First-principles data

N on O's site next to a vacancy of Y in cubic Y2O3 (space group Ia-3) (charge -1, spin 1/2, on the Y site with 6 O at a mean 2.28 Å, about C1 symmetry, nucleus: Y with 5 O at 2.21 to 2.34 Å and 1 N at 2.55 Å, 2.55 Å from the atom with the most spin) was studied in PBEsol on HSE06 geometries (remark: this charge is never the stable one; the isotropic part lacks core polarization), where its ⁸⁹Y Fermi contact coupling a$_{iso}$ equals 5.55 MHz and its anisotropic ⁸⁹Y hyperfine parameter b (A∥ = a + 2b) equals -0.41 MHz.